* TlAg2I3 [Cmcm], on the lattice of CsAg2I3: GGA-PBEsol calculated min. direct gap 2.220 eV
* Sr3HfTi2O9 [P4/mmm, #123]: HSEsol calculated min. direct gap 3.560 eV